DFT results

formula	space group	system	method	remark	result
Rh₃Mn₂Sb	P3̄m1	(112̄0) slab, d_slab = 8.7 Å	PBEsol	-	density of states within about 0.2 eV of the Fermi level 0.696 states/eV per atom; spin polarisation near the Fermi level 27.95 %; largest spin moment on one atom 3.992 μB
trinickel silicide (Ni₃Si)	Pm3̄m	Mg substituting for Ni (Mg_Ni), 1/24 substitution	PET-OMat-S (machine-learned potential)	-	substitution energy 0.73 eV
Pt₂Pd₆Rh	Immm	-	PET-OMat-S (machine-learned potential)	-	shear modulus (Hill average) 52.85 GPa; Young's modulus (Hill average) 144.6 GPa; highest zone-centre vibration of the computed cell 194.4 cm⁻¹; energy of mixing from RhPt8 and RhPd8 in the I4/mmm structure -15.25 meV/atom; Poisson's ratio (Hill average) 0.368; longitudinal speed of sound in a polycrystal 4.291 km/s
GaAl₂Mn	P4₂/mnm	-	LDA	doubtful: it includes the strain energy of another functional's geometry	energy of mixing from MnGa3 and MnAl3 in the P42/mnm structure -20.73 meV/atom
Sn₂Ti₂SSe₇	Cm	2D form, 2-layer slab	r2SCAN+D3(BJ)	-	work function 6.02 eV
Al₃InPAs₃	P3m1	(112̄0) slab, d_slab = 4.0 Å	HSE06	-	electron affinity 3.46 eV
Cd₂Zn₂SSe₂Te	Amm2	-	PBEsol	-	mean electron effective mass 0.07 electron masses
BaPtAl2	R3m	(11-20) surface, 10.9 Å film	rev-vdW-DF2	doubtful	density of states within about 0.2 eV of the Fermi level 0.584 states/eV per atom
CaZrO3	R-3	N substituting for O, 1 in 18	LDA	-	net spin moment of the cell 1 μB; largest spin moment on one atom 0.841 μB
monoclinic sodium hexafluoroscandate	-	Se substituting for F (Se_F) (site 1 of 3), 1/24 substitution	vdW-DF2	doubtful: it includes the strain energy of another functional's geometry	substitution energy 6.53 eV
Ni₅Ta	Cmmm	-	HSE12	-	density of states within about 0.4 eV of the Fermi level 0.381 states/eV per atom
natisite-type TiNa₂GeO₅	-	neutral O vacancy defect (Vac_O) (1-fold site), 36-atom host supercell, chemical potentials taken from the elemental phases	PBEsol	-	formation energy 5.97 eV
SnAu	-	(110) film, about 15 Å thick, with Bi for the outermost Sn	r2SCAN	-	density of states within about 0.2 eV of the Fermi level 0.383 states/eV per atom
Zn₂CuPd₆	Fmmm	(100) slab, d_slab = 6.0 Å	vdW-DF-cx	-	density of states within about 0.2 eV of the Fermi level 0.663 states/eV per atom
Hf₃GeO₈	P2/m	Zr substituting for Hf (Zr_Hf) (site 1 of 2), 1/6 substitution	DSH	-	calculated widest gap near the Fermi level 5.503 eV; calculated gap between filled and empty levels 5.503 eV
manganese ditelluride (MnTe₂)	P3̄m1	vanadium substituting for Mn, 1/9 substitution	MACE-MPA-0 (machine-learned potential)	doubtful: it includes the strain energy of another functional's geometry	substitution energy -0.12 eV